Calculated properties

Compound & Symmetry & System & Method & Average volume per atom [Å^3/atom] \\
\hline
AlScYN$_3$ & Imm2 & pressurized to 8 GPa & DFT-PBEsol & 11 \\
Cu$_2$Nb & P6$_4$22 & pressurized to 1.5 GPa & PET-MAD-S 1.6 (machine-learned potential) & 14 \\
Ni$_3$PtGe$_2$Si$_2$ & Pm & +1.5% (100) biaxial strain & PET-OMat-S (machine-learned potential) & 14 \\
Hg2STe & P4/mmm & - & MACE-MPA-0 (machine-learned potential) & 26 \\